DFT results

Task: estimate the r²SCAN+rVV10 result for the etch step Cl2(g) → Cl (on 1 Hf and 1 O) + Cl (on 1 Hf) (Cl2 breaking its Cl-Cl bond) on amorphous HfO2 at zero adsorbate coverage (1.19 nm² cell) (remark: one patch of a glass that a learned potential made).
Answer: Bader atomic charge of the reacting oxygen atom in the transition-state structure -1.35 e and Bader atomic charge of the reacting hafnium atom in the transition-state structure 2.67 e

Q: What does r²SCAN+rVV10 give for the etch step (*O)2SiF2 + Cl2(g) → (*O)SiClF2 + *OCl (Cl2 breaking the Si-O back bond; once the site has reacted with 1 HF) on amorphous SiO2 with a surface concentration of 1.4 free –OH sites/nm² (at the Si that starts bonded to F at 1.58, F at 1.58, O at 1.59 and O at 1.60 Å, whose 1.59 Å bond breaks, 1.45 nm² cell) (remark: one patch of a glass that a learned potential made; one site of one small amorphous model; the surface is metastable, as it has a lower form; charges from the smooth valence density)?
A: The AIM atomic charge of the reacting O at the TS geometry is -1.16 e and the AIM atomic charge of the reacting Si at the TS geometry is 3.20 e.

Task: estimate the r²SCAN+rVV10 result for the reaction O-H* + HfCl4 → O-HfCl3* + HCl (first ligand exchange) on 4H-SiC(0001), with one OH on each top Si atom (0.98 nm² cell) (remark: on the hexagonally stacked one of this polytype's two terraces).
Answer: q_B(reacting O, TS) -1.48 e, q_B(reacting H, TS) 0.58 e, q_B(reacting Hf, TS) 2.58 e and q_B(reacting Cl, TS) -0.65 e

Q: What does r²SCAN+rVV10 give for the reaction [C4H9O3P]H* + HfCl4 → [C4H9O3P]HfCl3* + HCl at a full inhibitor layer of butylphosphonic acid (bound by BuPO3H2 + OH* → PC4H10O3* + H2O; 4.7 per nm²) on amorphous Ta2O5 surface with an OH density of 4.7 nm⁻² (1.27 nm² cell) (remark: one patch of a glass that a learned potential made; the slab has a lower form)?
A: The QTAIM charge of the reacting O atom at the transition state is -1.48 e, the QTAIM charge of the reacting H atom at the transition state is 0.46 e, the QTAIM charge of the reacting Hf atom at the transition state is 2.57 e and the QTAIM charge of the reacting Cl atom at the transition state is -0.51 e.

Q: What does r²SCAN+rVV10 give for the reaction O-[C3H9Si]* + HfCl4 → O-HfCl3* + [C3H9Si]Cl at a full inhibitor layer of (dimethylamino)trimethylsilane (bound by SiMe3(NMe2) + H* → SiC3H9* + C2H7N; 3.4 per nm²) on amorphous InGaZnO4 surface with an OH density of 6.9 nm⁻² (1.16 nm² cell) (remark: one patch of a glass that a learned potential made; the slab has a lower form)?
A: The QTAIM charge of the reacting O atom at the transition state is -1.31 e, the QTAIM charge of the reacting Si atom at the transition state is 2.92 e, the QTAIM charge of the reacting Hf atom at the transition state is 2.50 e and the QTAIM charge of the reacting Cl atom at the transition state is -0.74 e.

Q: What does r²SCAN+rVV10 give for the reaction O-H* + Mo(NtBu)2(NMe2)2 → O-Mo(NtBu)2(NMe2)* + HNMe2 (Mo(NtBu)2(NMe2)2 = bis(tert-butylimido)bis(dimethylamido)molybdenum) at a full inhibitor layer of bis(dimethylamino)dimethylsilane (bound by SiMe2(NMe2)2 + H* → SiC4H12N* + C2H7N; 1.8 per nm²), less one molecule per cell, on amorphous Al2O3 with 7.2 OH per nm² (1.11 nm² cell) (remark: one patch of a glass that a learned potential made; the slab has a lower form)?
A: The QTAIM charge of the reacting O atom at the transition state is -1.47 e, the QTAIM charge of the reacting H atom at the transition state is 0.57 e, the QTAIM charge of the reacting Mo atom at the transition state is 2.31 e and the QTAIM charge of the reacting N atom at the transition state is -1.18 e.

Task: estimate the r²SCAN+rVV10 result for the etch step *Ti + *OH + HF(g) → *Ti-F + H2O(g) (HF turning OH into H2O) on TiN(111), with a full layer of O in the places of the next N, and H on one O in three (0.93 nm² cell).
Answer: Bader atomic charge of the reacting oxygen atom in the transition-state structure -1.27 e, Bader atomic charge of the reacting fluorine atom in the transition-state structure -0.74 e and Bader atomic charge of the reacting hydrogen atom in the transition-state structure 0.69 e

Q: What does r²SCAN+rVV10 give for the reaction [C4H7O2]* + Ru(tmm)(CO)3 → [C4H7O2]Ru(tmm)(CO)2* + CO (Ru(tmm)(CO)3 = tricarbonyl(trimethylenemethane)ruthenium) at a full inhibitor layer of butanoic acid (bound by nPrCOOH + NH2* → C4H7O2* + NH3; 4.3 per nm²), less one molecule per cell, on a-Si3N4 with 4.3 NH2/nm² and 4.3 NH/nm² (1.16 nm² cell) (remark: an unconfirmed saddle; one patch of a glass that a learned potential made; the slab has a lower form)?
A: The QTAIM charge of the reacting O atom at the transition state is -1.25 e, the QTAIM charge of the reacting Ru atom at the transition state is 0.87 e and the QTAIM charge of the reacting C atom at the transition state is 1.15 e.

Q: What does r²SCAN+rVV10 give for the reaction O-H* + Ru(tmm)(CO)3 → O-Ru(CO)3(tmm·H)* (Ru(tmm)(CO)3 = tricarbonyl(trimethylenemethane)ruthenium) at a full inhibitor layer of acetic acid (bound by AcOH + OH* → C2H3O2* + H2O; 3.4 per nm²) on a-WO3 with 4.1 OH/nm² (W native oxide model) (1.46 nm² cell) (remark: an unconfirmed saddle; one patch of a glass that a learned potential made)?
A: The QTAIM charge of the reacting O atom at the transition state is -1.14 e, the QTAIM charge of the reacting H atom at the transition state is 0.41 e, the QTAIM charge of the reacting Ru atom at the transition state is 0.94 e and the QTAIM charge of the reacting C atom at the transition state is -0.28 e.

Q: What does r²SCAN+rVV10 give for the reaction Ru(tmm)(CO)3 → Ru(tmm)(CO)2* + CO (Ru(tmm)(CO)3 = tricarbonyl(trimethylenemethane)ruthenium) on hydroxylated (-111) surface of monoclinic ZrO2, with 4.5 bridging OH groups per nm² (1.33 nm² cell)?
A: The QTAIM charge of the reacting O atom at the transition state is -1.26 e, the QTAIM charge of the reacting Ru atom at the transition state is 0.89 e and the QTAIM charge of the reacting C atom at the transition state is 1.05 e.